DFT results

At the HISS level, the (100) surface of Hf2Si (I4/mcm) (13.0 Å film) shows a computed energy gap of 0.00 eV.
According to HSE12s, Sc3O(11-20) (P6322, #182) (8.4 Å film) has a computed energy gap of 0.00 eV.
At the HISS level, CsTl2NbTe4(100) (I-42m, #121) (20.5 Å film) shows a computed energy gap of 2.03 eV.
According to HSE12+SOC, KIrS2(11-20) (P-3m1, #164) (7.3 Å film) has a computed energy gap of 1.76 eV.
At the OFR2 level, Ir3Zn2Ga (Cmmm, #65) shows a computed energy gap of 0.00 eV.
At the WC level, Ta2Ga (I4/mmm) shows a computed energy gap of 0.00 eV.
According to DFT (r2SCAN), Sc3Hf5N8 (R-3m, #166) has a computed energy gap of 0.00 eV.
At the hybrid DFT (HSE06) level, a thin (110)-oriented layer of gallium monoxide (about 9 Å thick, with Al for the outermost Ga) (remark: doubtful: a missing or small moment may come from starting with too little spin, or none) shows a computed energy gap of 0.00 eV.
According to HSEsol, the (110) surface of RaF2 (Fm-3m) (9.0 Å film) has a computed energy gap of 6.91 eV.
At the r2SCAN+rVV10 level, GaAlBAs3(010) (Cm, #8) (5.6 Å film) shows a computed energy gap of 0.40 eV.
At the r2SCAN+D3(BJ) level, Hf2ZrSSe3Te2 (Cm, #8) (remark: doubtful: the gap is so narrow that the bands may be crossed or inverted) shows a computed energy gap of 0.14 eV.
At the DFT (LDA) level, Mo2SSeTe2 (Cm, #8) shows a computed energy gap of 0.74 eV.
At the hybrid DFT (HSE06) level, europium(II) iodide(001) (Pbca, #61) (8.1 Å film) shows a computed energy gap of 3.01 eV.
At the TM level, Pt5Sn (Cmmm) shows a computed energy gap of 0.00 eV.
At the DFT (PBEsol) level, AgCuSn(100) (I4/mmm, #139) (6.2 Å film) shows a computed energy gap of 0.00 eV.
According to DFT (PBEsol), a (110) film of SrCa4Mg (about 8 Å thick (on the ordered crystal's own axes), with Ba for the outermost Ca) has a computed energy gap of 0.00 eV.
At the hybrid DFT (HSE06) level, Pd2Sn3(0001) (P63/mmc, #194) (19.5 Å film) shows a computed energy gap of 0.00 eV.
According to r2SCAN+SOC, RhCu4Zn5(101) (P4/mmm, #123) (8.7 Å film) has a computed energy gap of 0.00 eV.
According to DFT (LDA), Sn2Ge3C (Imm2, #44) has a computed energy gap of 0.00 eV.
According to HSE12s, V6CrMo4In (Imm2, #44) has a computed energy gap of 0.00 eV.
According to r2SCAN+D3(BJ), the (100) surface of Ir3Zn (I4/mmm) (3.8 Å film) has a computed energy gap of 0.00 eV.
At the optB88-vdW level, TiMo2NbSe8 (Pmm2) shows a computed energy gap of 0.00 eV.
At the mTASK level, Ba2GeO2Te2(110) (P21/m, #11) (9.3 Å film) shows a computed energy gap of 1.72 eV.
According to DFT (r2SCAN), YAgSn(10-10) (P63mc, #186) (4.0 Å film) has a computed energy gap of 0.00 eV.
According to HISS, the (10-10) surface of Hf2Zr3N4 (P-3m1) (11.1 Å film) has a computed energy gap of 0.00 eV.
According to hybrid DFT (HSE06), Cd4HgS5 (Imm2) has a computed energy gap of 1.71 eV.
At the hybrid DFT (HSE06) level, a thin (110)-oriented layer of Pd2InAl (about 9 Å thick, with Zn for the outermost Al) shows a computed energy gap of 0.00 eV.
According to DFT (PBEsol), ScZrCoSi2(001) (C2/m, #12) (8.2 Å film) has a computed energy gap of 0.00 eV.
According to hybrid DFT (HSE06), YScCSe(11-20) (R3m, #160) (7.1 Å film) has a computed energy gap of 1.83 eV.
According to PBEsol+DMFT, a (100) film of Ir2CoNi (about 7 Å thick, with Pt for the outermost Co) has a computed energy gap of 0.00 eV.
At the hybrid DFT (HSE06) level, the (010) surface of Cs2AgCl7 (I4/mmm) (7.6 Å film) shows a computed energy gap of 1.96 eV.
At the optB88-vdW level, Sr3Ca5(11-20) (R-3m, #166) (4.0 Å film) shows a computed energy gap of 0.00 eV.